DFT results

formula & symmetry & case & theory & volume [Å³/atom] \\
\hline
Ca8Co & Fm-3m & -0.75% uniaxial strain along [110] & HSE12s & 39.1 \\
Mg8Pd2Ag4SnSi & C2/m & 6 GPa & GGA-PBEsol & 16.5 \\